crystal	symmetry	theory	formation energy [eV per atom]	experiment
Pt7Sc	Fm-3m	DFT-r2SCAN	-0.55	-
gasparite-(La) (LaAsO4)	-	r²SCAN+rVV10	-2.66	formation enthalpy -1556.9 kJ/mol (298 K)